DFT results

crystal & symmetry & case & theory & ¹³C isotropic hyperfine parameter a$_{iso}$ [MHz] & ¹³C anisotropic hyperfine parameter b (A∥ = a + 2b) [MHz] & Voronoi spin population of the atom [electrons] \\
\hline
4H-SiC & P63mc & F on C's site next to Sc on Si's site, 4H polytype, charge +1, spin 1/2, on the hexagonal site of C and the quasi-cubic site of Si, about Cs symmetry, nucleus: C with 4 Si at 1.86 to 1.90 Å, 1.86 Å from the atom with the most spin, mean of 2 alike & PBEsol on HSE06 geometries & 3.25 & 3.73 & 0.037 \\
C & Fd-3m & point defect Ni$_{\mathrm{C}}$, charge +1, spin 1/2, about C2v symmetry, nucleus: C with 4 C at 1.52 to 1.55 Å, 3.91 Å from the atom with the most spin, mean of 2 alike & PBEsol on HSE06 geometries & 21.1 & 3.88 & 0.029 \\